Simulation summary

Within LAK on r²SCAN geometries, the F-43m InP host with cadmium incorporated at 3.12% of the indium lattice positions (6.1×10²⁰ cm⁻³) (periodic array of neutral dopants, at the undoped r2SCAN+rVV10 lattice, no spin-orbit coupling) (remark: not checked against measurements) is found to have a number of free holes per dopant atom of 1. Within ωB97M-V/C-PCM//B3LYP-D4, the aqueous cleavage of the Sn-O bond of Sn(OH)3-OIn(OH)2(H2O) (a cluster model of an oxide of In, Ga, Zn or Sn, such as IGZO or ITO) by H2O2 (keeping its O-O bond) (3 further explicit waters, etchant at 1 mol/L, a path on which the metal first binds the new group) (remark: this method missed its lab check; includes the metal's uptake of water; the metal may hold too few waters; forms with a further bridge, which can be much lower, were left out) is found to have a free energy of the pre-reaction complex with respect to the isolated reactants at 25 °C of -85.6 kJ mol⁻¹, a free energy of the Sn–O bond-forming transition state TS1 relative to the isolated reactants at 25 °C of -74.3 kJ mol⁻¹, a ΔG for forming the first intermediate, with the bond unbroken and a new non-water ligand on the metal, from the separate reactants at 25 °C of -98.2 kJ mol⁻¹, a Gibbs free energy of the second intermediate (bond intact, new non-water ligand on the metal) relative to the separated reactants at 25 °C of -97.2 kJ mol⁻¹, a G(TS3, Sn-O breaking) − ΣG(isolated reactants) at 25 °C of -57.4 kJ mol⁻¹ and a Gibbs energy ΔG of the post-reactive complex relative to the reactants at infinite separation (25 °C) of -56.2 kJ mol⁻¹. Within HSE06 on r²SCAN geometries, a Zn atom (bonded to 4 O; 3.27 Å from the defect) at interstitial H (charge -1; as H on metal; nearest metals Zn at 1.6 Å, Zn at 1.8 Å, Zn at 3.3 Å, Ga at 3.4 Å and Ga at 3.7 Å) in InGaZnO4 in a low-density amorphous state at 5.24 g/cm³ (remark: such values missed their lab check; a learned potential made the glass; usually not the lowest form at this charge) is found to have a ⁶⁷Zn NMR quadrupolar coupling parameter C_Q of 32.5 MHz. A free-standing 0.98 nm diameter [110] nanowire of AlRu [Pm-3m, No. 221] (24 atoms per repeat, as Al12Ru12, 300 K, current along the wire) was studied in PBEsol on rescaled r²SCAN geometries (remark: not checked against measurements), where its ballistic conductance equals 7.37 G₀, its conductance per unit cross-section in the ballistic limit equals 0.760 ×10¹⁵ S/m², its bulk-normalized ballistic conductance per area equals 0.555, its conductivity ratio σ/σ_bulk assuming equal, constant relaxation times equals 0.351 and its ratio of majority-spin to total ballistic conductance equals 45 %.